{"compound": "Li₂BeAs", "space_group": "No. 129", "method": "DFT-r2SCAN", "enthalpy of formation [eV atom⁻¹]": -0.25}
{"compound": "Sr₃Ga₂TiO₈", "space_group": "No. 6", "method": "DFT-r2SCAN", "enthalpy of formation [eV atom⁻¹]": -2.88}
{"compound": "KCaRh₄As₄", "space_group": "No. 65", "method": "DFT-r2SCAN", "enthalpy of formation [eV atom⁻¹]": -0.74}
{"compound": "Li₂FeIO₆", "space_group": "No. 148", "method": "r2SCANh", "enthalpy of formation [eV atom⁻¹]": -1.31}